Simulation summary

Task: estimate the r2SCAN ΔSCF on r2SCAN+rVV10 geometries result for an F atom (bonded to Hf of the surface; F-surface Hf 1.99 Å) of reacted NF3 (split into NO (with O from the slab, on O) and 3 × F (on Hf)) on hydroxylated (001) face of monoclinic-phase HfO₂ bearing 7.6 bridging OH groups per square nanometer (adsorption density 0.95 nm⁻²) (remark: its lab check passed, but had no case like this; other products may be lower).
Answer: core-level F 1s binding energy (from the vacuum level of the adsorbate-free surface, calibrated to one measured line) 689.10 eV